First-principles data

compound  space group  system  theory  mean nearest-neighbour (NN) spacing [Å]  vertical distance between the film's topmost and bottommost nuclei [Å]  min. internuclear distance [Å]
β-NaS  P63/mmc  (11-20) surface, 8.9 Å film  PBEsol  2.452  6.718  2.159
RhCo(112̄0) surface  R3̄m, #166  5.2 Å film  PBEsol  2.447  3.847  2.413